Mg1 Np1 S4 Tl2 in P2/m, no. 10
functional: r2SCAN+rVV10 shifted to the HSE06 gap
n(589 nm) at 38° from the a axis: 2.87
refractive index along the b axis at 589 nm: 2.94
RI at 589 nm (21° from the c axis): 3.04

Ca1 Co1 O6 Ru1 in P312, no. 149
functional: r2SCAN+U shifted to the HSE06 gap
RI at 589 nm (polarization ⊥ c): 3.77
refractive index nc at 589 nm: 1.94

O20 Sn7 Ti3 in Cmmm, no. 65
functional: r2SCAN shifted to the HSE06 gap
refractive index along the a axis at 589 nm: 2.08
refractive index along the b axis at 589 nm: 2.07
refractive index nc at 589 nm: 2.19

MgTiMo(PO4)3 in R3c
functional: r2SCAN+U shifted to the HSE06 gap
RI at 589 nm (polarization ⊥ c): 1.86
refractive index nc at 589 nm: 2.44

F6 Pd1 Ti1 in R-3, no. 148
functional: r2SCAN shifted to the HSE06 gap
RI at 589 nm (polarization ⊥ c): 1.72
refractive index nc at 589 nm: 1.74

Cl5 Rb4 Tl1 in I4/m, no. 87
functional: r2SCAN+rVV10 shifted to the HSE06 gap
RI at 589 nm (polarization ⊥ c): 1.68
refractive index nc at 589 nm: 1.70

NbS2 in P-6m2
functional: r2SCAN+rVV10 shifted to the HSE06 gap
RI at 589 nm (polarization ⊥ c): 2.95
refractive index nc at 589 nm: 1.71

Ba1 Sb1 in P-6m2, no. 187
functional: r2SCAN+rVV10 shifted to the HSE06 gap
RI at 589 nm (polarization ⊥ c): 3.08
refractive index nc at 589 nm: 3.35

orthorhombic ReF6
functional: r2SCAN+rVV10 shifted to the HSE06 gap
refractive index along the a axis at 589 nm: 1.12
refractive index along the b axis at 589 nm: 1.35
refractive index nc at 589 nm: 1.50

KLiCrCl6 in C2
functional: r2SCAN+U+rVV10 shifted to the HSE06 gap
refractive index along the b axis at 589 nm: 0.91
n(589 nm) at 8° from the a axis: 1.57
refractive index at 589 nm for light polarized nearly perpendicular to the ab plane: 2.17

Cr1 Cs2 Ni1 Se4 in C2/c, no. 15
functional: r2SCAN+rVV10 shifted to the HSE06 gap
n(589 nm) at 52° from the a axis: 2.51
RI at 589 nm (25° from the c axis): 2.97
refractive index along the b axis at 589 nm: 4.20

ordered Rb1.5Na0.5CeS3 in C2/m, no. 12
functional: r2SCAN+rVV10 shifted to the HSE06 gap
index of refraction at 589 nm for light polarized perpendicular to the ab-plane: 2.28
refractive index along the b axis at 589 nm: 2.58
refractive index along the a axis at 589 nm: 2.58

Ba1 Br6 Tc1 in C2/m, no. 12
functional: r2SCAN+rVV10 shifted to the HSE06 gap
RI at 589 nm (28° from the c axis): 2.48
refractive index along the b axis at 589 nm: 2.48
n(589 nm) at 47° from the a axis: 2.55

Cu1 Pu1 S3 Sr1 in Cmcm, no. 63
functional: r2SCAN shifted to the HSE06 gap
refractive index along the a axis at 589 nm: 2.13
refractive index along the b axis at 589 nm: 2.52
refractive index nc at 589 nm: 2.87

Pa1 Sr2 Te6 Tl3 in C2/m, no. 12
functional: r2SCAN+rVV10 shifted to the HSE06 gap
refractive index along the b axis at 589 nm: 3.19
n(589 nm) at 3° from the a axis: 3.20
refractive index at 589 nm for light polarized nearly perpendicular to the ab plane: 3.40

CuPuCl4 in C2/c
functional: r2SCAN+rVV10 shifted to the HSE06 gap
refractive index along the b axis at 589 nm: 1.83
n(589 nm) at 38° from the a axis: 1.88
RI at 589 nm (36° from the c axis): 1.96

Ba2 Li3 N4 Ta1 in C2/c, no. 15
functional: r2SCAN shifted to the HSE06 gap
n(589 nm) at 15° from the a axis: 2.40
RI at 589 nm (44° from the c axis): 2.40
refractive index along the b axis at 589 nm: 2.45

La1 Li1 Mo2 O8 in I-4, no. 82
functional: r2SCAN shifted to the HSE06 gap
RI at 589 nm (polarization ⊥ c): 2.15
refractive index nc at 589 nm: 2.09
lab value: La1 Li1 Mo2 O8 (I41/a): refractive index = 2.05 (single crystal, approximate, 2% Nd-doped laser crystal, listed for 1.06 um emission)

C20H10F2N2O2 in P-1, no. 2
functional: r2SCAN+rVV10 shifted to the HSE06 gap
n(589 nm) at 52° from the a axis: 1.62
n(589 nm) at 40° from the a axis: 1.80
RI at 589 nm (31° from the c axis): 2.23

Ba1 Cr1 F8 In2 in P-1, no. 2
functional: r2SCAN+U shifted to the HSE06 gap
n(589 nm) at 29° from the a axis: 1.63
refractive index n at 44° from [010] (λ = 589 nm): 1.64
refractive index at 589 nm for light polarized nearly perpendicular to the ab plane: 1.72

Be2 Cs2 O3 in P21/c, no. 14
functional: r2SCAN shifted to the HSE06 gap
n(589 nm) at 11° from the a axis: 1.62
refractive index along the b axis at 589 nm: 1.64
RI at 589 nm (14° from the c axis): 1.65

O9 Te2 V2 in Fdd2, no. 43
functional: r2SCAN shifted to the HSE06 gap
refractive index along the a axis at 589 nm: 2.30
refractive index along the b axis at 589 nm: 2.37
refractive index nc at 589 nm: 2.33

Cr1 O6 Pa1 Pd1 in P-31c, no. 163
functional: r2SCAN shifted to the HSE06 gap
RI at 589 nm (polarization ⊥ c): 3.18
refractive index nc at 589 nm: 2.98

Bi1 La2 O6 Rh1 in P21/c, no. 14
functional: r2SCAN shifted to the HSE06 gap
refractive index at 589 nm for light polarized nearly perpendicular to the ab plane: 2.57
n(589 nm) at 7° from the a axis: 2.65
refractive index along the b axis at 589 nm: 2.69